rhombohedral Mo3 Ta1 W1 Y1 (space group R3m, #160) was studied in DFT (PBEsol), where its formation energy per atom equals 0.10 eV/atom.
Within DFT (PBE), Ga2ScInO6 (space group R3) is found to have a formation energy per atom of -2.14 eV/atom.
Within SevenNet-l3i5+D3(BJ) (machine-learned potential), a sheet of monoclinic Ga1 In2 S1 Se2 (space group Cm, #8) (number of layers: 1) is found to have a formation energy per atom of -0.48 eV/atom.
A sheet of 1T-HfS2 (space group P-3m1) (1 layer) was studied in PBE+D3(BJ), where its formation energy per atom equals -1.61 eV/atom.